First-principles data

LaMgSn [#62] by r2SCAN → electronic DOS at the Fermi energy 0.44 per eV per atom